| formula | symmetry | method | remark | excess enthalpy over a mechanical mixture of I4/mcm SrHfO₃ and I4/mcm SrZrO₃ [meV/atom] |
|---|---|---|---|---|
| ordered SrHf₀.₅Zr₀.₅O₃ | I4/m, no. 87 | r2SCAN+D3(BJ)-ATM | doubtful: the cell and its end members may not have kept one structure | -0.006 |